Computed values

Formula, Case, Functional, Remark, Result
alpha-Al2O3, "Si_Al–Ca_Al pair, in its lowest form at each charge", HSE, not checked against measurements, "shift of the defect formation energy on -1.5% hydrostatic volume change, q = -2, Fermi level pinned at the valence band maximum 531 meV; shift of the defect formation energy on +1.5% hydrostatic volume change, q = -2, Fermi level pinned at the valence band maximum -528 meV; strain-induced shift in formation energy under -2% in-plane biaxial strain on (001), q = -2, E_F = E_VBM 1213 meV; strain-induced shift in formation energy under +2% in-plane biaxial strain on (001), q = -2, E_F = E_VBM -1702 meV; ΔE_form (-1% strain, uniaxial stress ∥ [100], q = -2, E_F at VBM, most stable orientation) 192 meV; ΔE_form (+1% strain, uniaxial stress ∥ [100], q = -2, E_F at VBM, most stable orientation) -327 meV"
4H-SiC, "Sc_Si–F_C pair, in its lowest form at each charge", HSE, not checked against measurements, "formation energy relative to the unstrained crystal at -1.5% hydrostatic volume strain, defect charge 0 270 meV; formation energy relative to the unstrained crystal at +1.5% hydrostatic volume strain, defect charge 0 -271 meV; E_form(ε_biax = -2%) − E_form(ε_biax = 0), (001) plane, q = 0 144 meV; E_form(ε_biax = +2%) − E_form(ε_biax = 0), (001) plane, q = 0 -280 meV; formation enthalpy change of the defect in charge state 0 with uniaxial loading along [100] to -1% strain, preferred orientation -43 meV; formation enthalpy change of the defect in charge state 0 with uniaxial loading along [100] to +1% strain, preferred orientation -83 meV"